Relaxed structures from a DFT study of interstitial O near the interface of amorphous HfO2 on amorphous Al2O3

They can include metastable forms and reference structures, such as a clean host or a free molecule. Learned potentials proposed many of the starting structures, and made any amorphous part.

A periodic cell (Al52Hf40O159), relaxed in r2SCAN:
251
Lattice="11 0 0 0 11 0 0 0 23.3476" pbc="T T T"
Al 3.31 7.167 0.018
O 0.76 4.522 0.154
Hf 0.05 6.559 0.257
Hf 1.196 9.509 0.333
Hf 4.702 2.314 0.445
O 2.425 0.176 0.525
O 9.678 3.083 0.512
O 3.761 5.46 0.527
O 7.104 7.254 0.643
Hf 8.174 1.849 0.808
Hf 4.513 9.998 0.962
Hf 8.055 8.945 1.084
O 1.743 7.614 1.173
O 10.035 8.224 1.156
O 4.422 7.835 1.324
O 8.592 10.983 1.468
O 7.486 4.976 1.594
O 0.996 1.945 1.678
Hf 5.368 5.836 1.844
O 6.308 9.832 1.801
O 4.403 1.165 2.012
O 5.07 3.771 1.957
O 10.192 5.642 2.02
Hf 0.072 3.773 2.153
O 0.869 9.879 2.343
O 7.059 1.768 2.614
O 3.429 9.938 2.642
Hf 2.348 0.73 2.753
O 1.647 4.416 3.042
Hf 2.893 8.001 3.071
Hf 10.655 8.36 3.143
O 8.436 9.041 3.168
Hf 8.435 5.267 3.34
O 3.904 6.285 3.318
Hf 7.374 10.896 3.368
O 9.54 3.478 3.529
O 6.591 6.464 3.493
Hf 5.285 2.63 3.656
O 1.167 7.203 3.708
O 3.477 1.827 4.141
O 9.421 6.972 4.178
O 7.079 3.967 4.337
O 1.251 0.866 4.436
O 8.958 0.559 4.478
O 4.505 4.224 4.605
Hf 2.61 5.151 4.598
Hf 7.46 7.936 4.734
O 6.343 9.751 4.723
Hf 8.379 2.508 5.044
O 3.215 8.533 4.957
O 10.762 9.164 4.982
O 6.443 1.554 5.144
Hf 10.757 0.116 5.476
O 1.898 3.513 5.567
Hf 5.72 5.55 5.622
O 7.751 6.04 5.729
O 5.757 7.581 5.869
O 1.336 6.047 6.038
Hf 4.64 9.281 6.024
O 4.172 0.264 6.086
Hf 2.621 1.63 6.095
O 10.055 5.079 6.104
Hf 10.552 7.179 6.064
O 10.273 2.087 6.173
O 8.562 8.614 6.224
O 3.814 5.86 6.448
O 1.409 0.023 6.816
O 8.087 3.178 6.899
O 4.341 2.831 6.99
Hf 0.626 4.136 7.008
Hf 5.645 1.253 7.183
O 0.931 8.201 7.312
O 9.894 10.625 7.402
O 7.72 0.825 7.498
O 6.276 5.021 7.51
Hf 8.421 5.11 7.47
Hf 7.916 9.836 7.587
Hf 2.581 6.937 7.651
O 5.873 10.121 7.698
O 1.581 2.429 7.825
O 9.595 6.921 7.827
O 3.7 8.696 7.85
Hf 9.417 1.798 8.075
Hf 0.643 9.933 8.341
O 10.059 3.806 8.409
O 1.427 5.386 8.409
Hf 4.868 4.051 8.608
O 3.875 0.821 8.657
O 5.999 2.376 8.928
O 4.044 5.888 9.24
O 10.959 0.819 9.367
O 8.387 9.224 9.373
Hf 4.271 9.977 9.406
O 8.38 5.474 9.527
Hf 2.163 1.665 9.617
O 3.178 3.502 9.661
O 2.102 10.385 9.701
Hf 9.47 7.304 9.834
O 0.008 8.673 9.907
O 8.825 2.191 9.976
O 2.284 7.34 9.996
O 5.753 8.439 10.07
Hf 2.151 5.182 10.274
O 5.864 10.937 10.435
O 0.791 3.689 10.52
Hf 9.555 4.035 10.51
O 5.583 3.998 10.817
Hf 4.33 7.232 10.838
Hf 5.568 1.886 10.854
O 10.58 5.989 10.958
Hf 7.252 9.564 11.069
O 3.684 1.484 11.225
O 3.574 9.086 11.235
Hf 10.157 0.832 11.286
Hf 1.483 8.928 11.378
O 8.441 7.821 11.461
O 1.256 1.399 11.598
O 8.217 0.298 11.751
O 3.129 5.854 11.98
O 10.139 2.687 12.103
O 8.226 4.441 12.07
O 6.313 6.471 12.11
O 10.931 10.104 12.112
Al 0.861 3.129 12.217
Al 6.484 4.599 12.159
Al 2.73 1.171 12.719
O 6.438 2.122 12.694
Al 10.785 6.226 12.726
O 5.22 7.298 12.719
O 1.097 7.437 12.785
Al 7.706 7.356 13.04
O 7.139 9.114 13.046
O 0.653 4.726 13.073
O 2.098 10.432 13.228
Al 8.115 1.329 13.326
O 2.231 2.86 13.359
O 4.246 0.605 13.606
O 9.162 6.295 13.564
Al 2.709 6.545 13.608
O 9.811 0.72 13.693
O 6.576 4.526 13.937
Al 0.315 10.655 13.883
Al 8.382 4.529 14.02
O 3.405 8.146 14.053
Al 5.603 1.521 14.18
O 8.637 2.792 14.302
Al 3.575 9.964 14.251
O 7.01 0.482 14.524
O 4.306 5.72 14.499
Al 1.523 4.059 14.665
O 6.856 7.239 14.739
Al 6.875 9.711 14.678
Al 4.934 7.442 14.83
O 0.865 1.169 14.904
Al 10.223 2.095 14.924
O 1.892 5.818 15.052
Al 5.347 4.527 15.186
O 5.195 9.435 15.159
O 10.812 9.614 15.219
O 10.841 3.784 15.345
O 5.21 2.707 15.455
O 8.219 9.177 15.696
O 8.459 5.163 15.814
O 3.13 10.821 15.77
Al 8.223 7.305 15.94
Al 2.206 1.335 16.032
O 2.415 3.181 15.977
O 9.989 7.065 16.233
O 9.675 1.203 16.347
Al 10.279 5.172 16.439
Al 9.333 10.407 16.395
Al 0.073 8.436 16.508
O 4.321 7.273 16.559
Al 2.342 6.26 16.766
O 5.864 4.856 16.898
Al 4.319 10.285 17.026
O 1.646 7.91 17.149
Al 5.542 2.331 17.222
Al 7.646 4.665 17.347
O 0.772 5.491 17.343
O 7.272 2.836 17.396
O 5.374 0.642 17.479
O 7.353 7.126 17.49
Al 8.557 1.66 17.594
O 10.377 9.68 17.648
O 8.036 10.992 17.637
O 2.53 1.538 17.74
Al 5.589 7.559 17.73
Al 2.558 3.381 17.767
O 3.22 5.151 17.88
O 5.498 9.272 17.947
O 9.628 4.393 17.965
O 2.938 10.065 18.204
O 4.429 3.135 18.433
Al 4.919 4.954 18.466
Al 6.769 10.316 18.63
Al 2.106 8.645 18.693
O 1.197 3.522 18.944
Al 0.203 5.021 19.011
O 7.633 5.132 19.087
O 5.311 6.577 19.147
O 9.174 2.064 19.164
Al 2.688 0.506 19.257
Al 7.978 7.015 19.271
Al 10.697 10.369 19.252
O 0.858 0.636 19.544
O 9.688 6.971 19.534
O 7.569 8.912 19.469
Al 8.841 3.86 19.606
O 0.696 8.996 19.706
O 3.07 7.918 19.94
O 1.107 6.267 19.956
O 6.695 0.45 20.098
Al 1 2.3 20.206
O 2.753 1.984 20.306
O 5.354 4.446 20.277
Al 3.974 3.212 20.4
O 9.453 10.776 20.405
Al 8.269 1.281 20.535
Al 10.995 7.568 20.473
O 3.796 10.648 20.526
O 10.298 4.247 20.553
Al 2.685 6.318 20.776
O 7.85 3.053 20.869
Al 5.725 6.111 20.975
O 7.245 7.026 20.994
O 2.977 4.54 21.118
Al 3.986 8.894 21.142
Al 7.236 8.77 21.185
Al 5.287 0.328 21.268
O 5.073 2.262 21.433
Al 6.395 3.508 21.646
O 5.654 9.399 21.582
O 4.326 6.978 21.716
O 0.485 2.42 21.916
O 0.076 8.106 22.187
Al 9.539 10.633 22.152
O 8.475 1.02 22.314
Al 10.387 3.883 22.356
O 6.405 5.121 22.405
O 1.94 6.361 22.425
O 8.379 9.316 22.437
O 9.446 5.554 22.726
O 3.113 8.976 22.774
Al 2.51 4.578 22.9
O 0.078 10.967 22.897
O 5.176 0.422 23.047
O 2.833 2.817 23.233
Al 1.357 1.565 23.285
O 6.633 2.75 23.305
Al 7.782 5.739 23.34

A periodic cell (Al52Hf40O159), relaxed in r2SCAN:
251
Lattice="11 0 0 0 11 0 0 0 23.3476" pbc="T T T"
Al 3.313 7.168 0.02
O 0.763 4.521 0.147
Hf 0.054 6.558 0.251
Hf 1.205 9.508 0.34
Hf 4.705 2.3 0.44
O 2.43 0.174 0.532
O 9.68 3.081 0.509
O 3.76 5.461 0.53
O 7.121 7.267 0.621
Hf 8.179 1.844 0.813
Hf 4.522 9.996 0.974
Hf 8.069 8.949 1.103
O 1.753 7.612 1.165
O 10.053 8.229 1.16
O 4.43 7.836 1.324
O 8.603 10.985 1.48
O 7.486 4.981 1.583
O 0.997 1.942 1.675
Hf 5.362 5.827 1.846
O 6.317 9.834 1.813
O 5.071 3.764 1.95
O 4.41 1.159 2.011
O 10.194 5.643 2.014
Hf 0.077 3.771 2.149
O 0.886 9.866 2.35
O 7.06 1.768 2.612
O 3.441 9.941 2.654
Hf 2.35 0.73 2.757
O 1.653 4.412 3.033
Hf 2.897 8.004 3.072
Hf 10.662 8.346 3.154
O 8.441 9.041 3.18
Hf 8.439 5.266 3.324
O 3.905 6.286 3.313
Hf 7.379 10.902 3.384
O 9.546 3.481 3.53
O 6.602 6.463 3.491
Hf 5.285 2.635 3.654
O 1.178 7.189 3.696
O 3.476 1.835 4.136
O 9.417 6.962 4.182
O 7.088 3.976 4.339
O 1.247 0.871 4.434
O 8.962 0.571 4.487
O 4.509 4.231 4.6
Hf 2.602 5.16 4.596
Hf 7.452 7.929 4.737
O 6.354 9.752 4.742
O 3.202 8.53 4.963
O 10.765 9.167 4.98
O 6.45 1.556 5.134
Hf 8.383 2.522 5.056
Hf 10.759 0.117 5.48
O 1.894 3.516 5.562
Hf 5.713 5.547 5.645
O 7.736 6.055 5.772
O 5.745 7.581 5.863
O 1.305 6.044 6.03
Hf 4.628 9.278 6.034
O 4.172 0.261 6.063
Hf 2.627 1.637 6.101
O 10.024 5.083 6.123
Hf 10.514 7.184 6.09
O 10.274 2.097 6.188
O 8.576 8.6 6.223
O 3.793 5.881 6.415
O 1.408 0.035 6.814
O 8.069 3.184 6.911
O 4.343 2.834 6.984
Hf 0.604 4.125 6.994
Hf 5.649 1.246 7.165
O 0.915 8.21 7.305
O 9.889 10.616 7.412
O 7.721 0.814 7.486
O 6.255 5.03 7.545
Hf 8.411 5.118 7.507
Hf 2.549 6.934 7.63
Hf 7.911 9.821 7.58
O 5.866 10.119 7.689
O 1.586 2.442 7.827
O 9.601 6.926 7.867
O 3.69 8.691 7.867
Hf 9.404 1.795 8.085
Hf 0.651 9.943 8.344
O 10.042 3.799 8.412
O 1.41 5.371 8.396
O 3.846 0.822 8.614
Hf 4.863 4.024 8.63
O 5.992 2.34 8.903
O 3.995 5.898 9.184
O 10.957 0.825 9.365
O 8.326 9.148 9.357
Hf 4.271 10.003 9.408
Hf 2.183 1.678 9.61
O 8.405 5.495 9.572
O 3.161 3.532 9.702
O 2.106 10.396 9.709
Hf 9.477 7.332 9.885
O 10.995 8.711 9.903
O 8.82 2.18 9.993
O 2.215 7.344 9.962
O 5.733 8.45 10.081
Hf 2.071 5.206 10.281
O 5.895 10.95 10.39
O 0.762 3.68 10.521
Hf 9.573 4.019 10.527
O 5.682 3.987 10.739
Hf 4.276 7.215 10.716
Hf 5.643 1.896 10.869
O 10.636 6.004 10.965
Hf 7.236 9.56 11.078
O 3.749 1.478 11.214
O 3.565 9.072 11.221
Hf 10.169 0.821 11.289
Hf 1.485 8.938 11.38
O 1.301 1.405 11.578
O 8.695 8.051 11.617
O 8.23 0.262 11.762
O 6.81 6.564 11.809
Al 6.548 4.767 12.038
O 3.066 5.939 11.972
O 10.174 2.647 12.133
O 8.283 4.349 12.068
O 10.96 10.129 12.123
Al 0.884 3.116 12.221
O 5.39 6.346 12.215
Al 2.769 1.179 12.701
O 6.472 2.076 12.707
Al 10.813 6.245 12.742
O 1.107 7.482 12.839
O 6.902 9.083 13.026
O 0.675 4.728 13.062
Al 7.787 7.436 13.074
O 2.116 10.443 13.222
Al 8.117 1.319 13.336
O 2.26 2.863 13.354
O 4.263 0.609 13.628
O 9.183 6.285 13.57
Al 2.74 6.601 13.623
O 9.794 0.699 13.721
O 6.596 4.613 13.838
Al 0.328 10.669 13.89
Al 8.384 4.518 13.973
O 3.546 8.18 13.993
Al 5.62 1.535 14.192
O 8.621 2.788 14.323
Al 3.576 9.996 14.257
O 7.015 0.473 14.541
O 4.335 5.838 14.537
Al 1.529 4.067 14.656
O 6.815 7.278 14.732
Al 6.839 9.717 14.686
O 0.857 1.191 14.893
Al 10.213 2.1 14.925
Al 4.919 7.511 14.998
Al 5.401 4.602 15.118
O 1.911 5.833 15.052
O 10.826 9.62 15.224
O 10.835 3.801 15.325
O 5.186 9.48 15.291
O 5.23 2.799 15.38
O 8.233 9.169 15.632
O 8.428 5.188 15.802
O 3.072 10.799 15.769
Al 8.202 7.295 15.948
Al 2.194 1.334 16.033
O 2.406 3.189 15.978
O 9.972 7.068 16.237
O 9.667 1.204 16.352
Al 10.248 5.167 16.426
Al 9.338 10.407 16.359
Al 0.059 8.438 16.513
O 4.331 7.356 16.674
Al 2.271 6.242 16.79
O 5.866 4.876 16.876
Al 4.348 10.296 16.995
O 1.632 7.907 17.148
Al 5.511 2.397 17.152
O 5.295 0.726 17.305
Al 7.647 4.635 17.333
O 0.729 5.488 17.346
O 7.254 2.833 17.372
O 7.352 7.181 17.515
Al 8.522 1.641 17.58
O 10.354 9.681 17.644
O 8.021 10.964 17.616
O 2.488 1.545 17.742
Al 2.542 3.385 17.77
Al 5.609 7.633 17.827
O 9.596 4.361 17.935
O 3.201 5.173 17.878
O 5.531 9.349 18.045
O 2.963 10.066 18.197
O 4.412 3.164 18.41
Al 4.91 4.981 18.442
Al 2.126 8.649 18.681
Al 6.887 10.247 18.715
O 1.181 3.54 18.95
Al 0.169 5.041 19.026
O 9.145 2.049 19.148
O 7.63 5.124 19.069
Al 2.697 0.506 19.245
O 5.318 6.58 19.18
Al 10.704 10.371 19.244
Al 8.016 6.97 19.285
O 9.737 6.88 19.513
O 7.664 8.862 19.529
O 0.868 0.629 19.556
Al 8.832 3.84 19.591
O 0.695 8.984 19.681
O 3.076 7.922 19.941
O 1.132 6.257 19.953
O 6.717 0.438 20.097
Al 1.012 2.302 20.2
O 2.765 1.991 20.287
O 5.371 4.436 20.266
Al 3.99 3.213 20.383
O 9.462 10.779 20.402
Al 8.279 1.283 20.545
O 10.28 4.238 20.546
Al 0.017 7.554 20.461
O 3.798 10.649 20.533
Al 2.702 6.316 20.776
O 7.857 3.051 20.876
Al 5.726 6.092 20.986
O 7.272 6.977 21.014
O 2.999 4.539 21.119
Al 3.992 8.896 21.141
Al 7.258 8.717 21.235
Al 5.296 0.319 21.259
O 5.082 2.249 21.419
Al 6.396 3.497 21.647
O 5.674 9.382 21.553
O 4.333 6.976 21.721
O 0.492 2.421 21.909
Al 9.552 10.628 22.149
O 0.072 8.096 22.172
O 8.485 1.012 22.319
Al 10.386 3.88 22.352
O 6.389 5.104 22.42
O 1.946 6.359 22.421
O 8.398 9.311 22.453
O 9.449 5.55 22.722
O 3.123 8.977 22.775
Al 2.516 4.575 22.897
O 0.089 10.964 22.895
O 5.182 0.405 23.039
O 2.838 2.812 23.23
Al 1.36 1.563 23.283
O 6.635 2.733 23.302
Al 7.78 5.742 23.326

A periodic cell (Al52Hf40O159, charge +1, net moment 1 μB), relaxed in r2SCAN:
251
Lattice="11 0 0 0 11 0 0 0 23.3476" pbc="T T T"
Al 3.308 7.173 0.02
O 0.762 4.529 0.15
Hf 0.053 6.563 0.246
Hf 1.196 9.508 0.348
Hf 4.696 2.307 0.44
O 2.425 0.173 0.548
O 9.682 3.088 0.511
O 3.753 5.464 0.528
O 7.125 7.279 0.626
Hf 8.178 1.855 0.826
Hf 4.516 10.002 0.977
Hf 8.077 8.957 1.112
O 1.752 7.609 1.165
O 10.063 8.237 1.159
O 4.426 7.838 1.326
O 8.6 10.991 1.49
O 7.485 4.981 1.577
O 0.99 1.938 1.682
Hf 5.356 5.827 1.838
O 6.316 9.841 1.804
O 4.409 1.165 2.015
O 5.064 3.767 1.95
O 10.194 5.654 2.02
Hf 0.074 3.771 2.14
O 0.891 9.843 2.37
O 7.066 1.774 2.626
O 3.447 9.937 2.665
Hf 2.341 0.717 2.76
O 1.657 4.394 3.022
Hf 2.892 7.994 3.058
Hf 10.666 8.305 3.154
O 8.435 9.029 3.184
Hf 8.428 5.255 3.318
O 3.904 6.278 3.311
Hf 7.362 10.894 3.38
O 9.539 3.472 3.521
O 6.596 6.447 3.493
Hf 5.269 2.625 3.642
O 1.182 7.149 3.691
O 3.461 1.821 4.137
O 9.402 6.946 4.194
O 7.078 3.964 4.343
O 1.242 0.838 4.449
O 8.957 0.549 4.481
O 4.49 4.212 4.596
Hf 2.586 5.155 4.582
Hf 7.438 7.919 4.733
O 6.324 9.728 4.719
Hf 8.382 2.5 5.029
O 3.169 8.5 4.96
O 10.758 9.125 4.989
O 6.438 1.525 5.112
Hf 10.743 0.079 5.475
O 1.883 3.501 5.556
Hf 5.698 5.524 5.629
O 7.718 6.045 5.783
O 5.728 7.555 5.853
O 4.142 0.223 6.044
O 1.282 6.023 6.036
Hf 4.611 9.242 5.999
Hf 2.599 1.61 6.085
O 10.007 5.063 6.125
Hf 10.483 7.16 6.094
O 10.267 2.071 6.179
O 8.544 8.597 6.234
O 3.776 5.86 6.405
O 1.382 10.999 6.836
O 8.061 3.141 6.899
O 4.324 2.779 6.978
Hf 0.596 4.106 6.985
Hf 5.635 1.192 7.1
O 0.883 8.169 7.325
O 9.868 10.593 7.409
O 7.706 0.772 7.452
O 6.228 4.962 7.524
Hf 8.381 5.077 7.485
Hf 2.533 6.897 7.613
Hf 7.893 9.796 7.613
O 5.845 10.081 7.675
O 1.567 2.418 7.819
O 3.671 8.645 7.836
O 9.545 6.914 7.872
Hf 9.383 1.773 8.06
Hf 0.601 9.898 8.342
O 10.039 3.772 8.4
O 1.408 5.341 8.409
O 3.802 0.756 8.606
Hf 4.861 3.951 8.623
O 5.965 2.219 8.876
O 4.007 5.831 9.195
O 10.938 0.802 9.366
O 8.388 9.235 9.431
Hf 4.223 9.931 9.36
O 8.373 5.439 9.542
Hf 2.162 1.624 9.578
O 3.137 3.483 9.693
O 2.066 10.335 9.712
Hf 9.406 7.286 9.869
O 10.968 8.654 9.943
O 8.803 2.176 9.976
O 2.26 7.312 9.964
O 5.759 8.379 10.039
Hf 2.12 5.178 10.267
O 5.843 10.827 10.374
O 0.737 3.733 10.535
Hf 9.579 4.018 10.493
O 5.679 3.814 10.673
Hf 4.307 7.171 10.723
Hf 5.628 1.749 10.806
O 10.562 6.031 10.986
Hf 7.211 9.522 11.086
O 3.73 1.425 11.176
O 3.582 9.041 11.212
Hf 10.137 0.817 11.271
Hf 1.485 8.936 11.358
O 5.931 5.951 11.546
O 8.251 7.717 11.485
O 1.273 1.42 11.558
O 8.136 0.347 11.762
O 3.196 5.938 12
O 10.147 2.644 12.108
Al 6.582 4.221 12.124
O 8.315 4.403 12.075
O 10.927 10.117 12.13
Al 0.857 3.129 12.212
O 5.892 6.985 12.421
Al 2.752 1.208 12.673
O 6.421 2.331 12.681
Al 10.808 6.256 12.741
O 1.141 7.461 12.823
O 0.662 4.744 13.069
O 7.064 9.156 13.101
Al 7.661 7.402 13.157
O 2.114 10.49 13.202
Al 8.147 1.391 13.327
O 2.257 2.889 13.322
O 4.275 0.682 13.604
O 9.168 6.354 13.576
Al 2.775 6.659 13.611
O 9.786 0.729 13.723
O 6.643 4.725 13.847
Al 0.324 10.703 13.886
Al 8.438 4.607 14.007
O 3.543 8.251 14.008
Al 5.591 1.654 14.189
Al 3.574 10.062 14.24
O 8.637 2.855 14.303
O 6.988 0.595 14.477
O 4.439 5.967 14.457
Al 1.546 4.088 14.649
Al 6.878 9.844 14.718
O 6.829 7.331 14.835
O 0.852 1.232 14.886
Al 10.22 2.147 14.931
O 2.012 5.838 15.045
Al 4.935 7.637 15.034
Al 5.463 4.726 15.144
O 10.838 9.668 15.235
O 10.844 3.848 15.326
O 5.212 9.549 15.265
O 5.238 2.933 15.356
O 8.235 9.268 15.69
O 8.454 5.221 15.818
O 3.065 10.829 15.754
Al 2.191 1.361 16.035
O 2.414 3.208 15.969
Al 8.222 7.41 16.013
O 9.984 7.128 16.248
O 9.663 1.266 16.358
Al 10.254 5.207 16.44
Al 9.372 10.472 16.397
Al 0.083 8.489 16.525
O 4.358 7.414 16.689
Al 2.278 6.274 16.799
O 5.893 4.955 16.895
Al 4.36 10.355 16.983
Al 5.521 2.471 17.124
O 1.654 7.945 17.146
O 5.298 0.802 17.156
O 0.74 5.527 17.336
O 7.263 2.889 17.363
Al 7.675 4.686 17.356
Al 8.524 1.698 17.599
O 7.377 7.232 17.563
O 8.046 0.017 17.654
O 2.499 1.57 17.74
O 10.385 9.729 17.661
Al 2.562 3.409 17.767
O 9.609 4.406 17.949
O 3.221 5.207 17.866
Al 5.63 7.691 17.859
O 5.57 9.422 18.032
O 2.99 10.102 18.192
O 4.429 3.201 18.396
Al 4.924 5.024 18.457
Al 2.15 8.685 18.684
Al 6.94 10.263 18.754
O 1.196 3.573 18.938
Al 0.186 5.073 19.028
O 7.646 5.156 19.094
O 9.146 2.098 19.165
O 5.33 6.623 19.197
Al 2.703 0.537 19.251
Al 8.034 6.993 19.324
Al 10.724 10.405 19.268
O 9.756 6.908 19.527
O 0.879 0.668 19.56
Al 8.849 3.88 19.619
O 7.683 8.879 19.568
O 0.72 9.017 19.688
O 1.156 6.292 19.937
O 3.096 7.949 19.94
O 6.725 0.472 20.103
Al 1.024 2.343 20.201
O 2.778 2.026 20.278
O 5.382 4.463 20.264
Al 4.005 3.241 20.386
O 9.471 10.815 20.411
Al 0.042 7.584 20.466
O 3.799 10.675 20.538
Al 8.289 1.318 20.562
O 10.312 4.266 20.551
Al 2.715 6.338 20.779
O 7.883 3.091 20.913
Al 5.728 6.112 21.004
O 7.281 6.989 21.043
O 3.007 4.559 21.117
Al 3.991 8.923 21.152
Al 5.299 0.342 21.264
Al 7.259 8.728 21.27
O 5.092 2.272 21.419
O 5.676 9.403 21.557
Al 6.405 3.514 21.667
O 4.332 6.993 21.729
O 0.492 2.432 21.91
O 0.085 8.117 22.177
Al 9.553 10.65 22.16
O 8.479 1.026 22.331
Al 10.387 3.887 22.355
O 6.375 5.119 22.438
O 1.941 6.366 22.416
O 8.411 9.327 22.464
O 9.447 5.557 22.722
O 3.118 8.987 22.781
Al 2.512 4.58 22.893
O 0.091 10.98 22.906
O 5.167 0.417 23.04
O 2.83 2.815 23.226
Al 1.351 1.561 23.287
O 6.63 2.739 23.315
Al 7.78 5.756 23.326
